Calculated properties

tetragonal Si2 W1 (I4/mmm), Zr_{Si} by RPBE on r2SCAN geometries (remark: not checked against measurements; may not be converged with the cell's size) => defect formation energy of dissolved Zr, chemical potentials fixed by bulk Zr and bulk Si 2.20 eV
hexagonal C1 Mo1 (P-6m2), Au_{C}, rich limits set by the pure elements or spontaneous vacancies, ignoring other compounds by optB86b-vdW on r2SCAN geometries (remark: not checked against measurements) => solution energy of Au under Mo-rich conditions, relative to bulk Au 7.95 eV, solution energy of Au under C-rich conditions, relative to bulk Au 8.40 eV
added Co atom in borophosphosilicate glass, 3 B + 2 P per 14 Si, charge 0, mean over cells' lowest sites by r2SCAN (remark: not checked against measurements; the glass is a bond-switching model) => solution energy relative to bulk Co 2.18 eV, insertion energy relative to an isolated Co atom -2.45 eV
TaN (P-6m2), Ca on Ta's site, rich limits set by the pure elements or spontaneous vacancies, ignoring other compounds by optB86b-vdW on r2SCAN geometries (remark: not checked against measurements; a structure wasn't relaxed in its final electronic state) => solution energy of Ca under Ta-rich conditions, relative to bulk Ca 2.60 eV, solution energy of Ca under N-rich conditions, relative to bulk Ca -0.07 eV
single Ir impurity in OSG (SiCOH) with a CH3/Si ratio of 1, charge 0, mean over cells' lowest sites by HSE06 on r2SCAN geometries (remark: not checked against measurements; the glass is a bond-switching model) => insertion energy relative to an isolated Ir atom -2.58 eV
cubic C1 Hf1 (Fm-3m), Fe_{C} by r2SCAN (remark: not checked against measurements) => solution energy of Fe relative to bulk Fe and diamond 5.91 eV
IrO2 (P42/mnm), interstitial Pt by optB86b-vdW on r2SCAN geometries (remark: not checked against measurements) => solution energy of Pt relative to bulk Pt 6.18 eV
Bi interstitial in a-La2O3, charge +3, Fermi level at mid-gap, mean over cells' lowest sites by HSE06 on r2SCAN geometries (remark: not checked against measurements; a learned potential made the glass; the glass settled further in some cells; this method may prefer other sites) => insertion energy relative to an isolated Bi atom -2.08 eV
Co interstitial in a-ZrO2, charge +2, Fermi level at mid-gap, mean over cells' lowest sites by r2SCAN+rVV10 on r2SCAN geometries (remark: not checked against measurements; a learned potential made the glass) => solution energy relative to bulk Co -0.57 eV, insertion energy relative to an isolated Co atom -5.46 eV
RhSi (Pnma), Ta on Rh's site, rich limits set by the pure elements or spontaneous vacancies, ignoring other compounds by optB86b-vdW on r2SCAN geometries (remark: not checked against measurements; may not be converged with the cell's size) => solution energy of Ta under Rh-rich conditions, relative to bulk Ta 1.90 eV, solution energy of Ta under Si-rich conditions, relative to bulk Ta 0.33 eV
Y2Si2O7 in non-crystalline form, one Kr atom, at one cell's lowest site, centred 2.44 Å from the nearest atom of the undisturbed glass, closest contact Kr to O 2.82 Å by r2SCAN on r2SCAN+rVV10 geometries (remark: not checked against measurements; a learned potential made the glass; bonds of the glass change) => dissolution energy (referenced to the free gas, negative if favorable) 1.25 eV
Ni interstitial in a-GeO2, charge +3, Fermi level at mid-gap, mean over cells' lowest sites by DD-PBE0 on r2SCAN geometries (remark: not checked against measurements; a learned potential made the glass; charge or spin leaves the guest in some cells; this method may prefer other sites) => insertion energy relative to an isolated Ni atom -1.39 eV